First-principles data

At the GGA-PBEsol level, P42/nmc tetragonal ZrO2 containing 6.25% titanium on the metal sites (fully relaxed Zr30Ti2O64 supercell, one special quasi-random structure) (remark: the same calculation in r2SCAN+rVV10 missed its lab check; the cell is held, and may deform if free) shows a one third of the trace of the static dielectric tensor at fixed strain of 55.2, a smallest principal component of the clamped static dielectric tensor of 20.4, an intermediate principal value of the clamped static dielectric tensor of 68.1 and a largest eigenvalue of the static dielectric tensor at fixed strain of 77.0.